First-principles data

Q: What does HSE06 ΔSCF on r2SCAN geometries give for an In atom (with a share of the trapped electrons; neighbours O at 2.15, 2.21, 2.30 and 2.33 Å; nearest metal Zn at 2.58 Å; 1.74 Å from the defect) at an O vacancy (charge 0; the missing O was bonded to 2 In and 2 Zn; nearest metals In at 1.7 Å, Zn at 1.8 Å, In at 2.4 Å, Ga at 3.0 Å and Zn at 3.5 Å) in amorphous InGaZnO₄ (a-InGaZnO₄) (remark: not checked against measurements; a learned potential made the glass; includes a lasting rearrangement of the glass)?
A: The indium 3d core-level binding energy minus its mean value in the film without defects is -0.80 eV.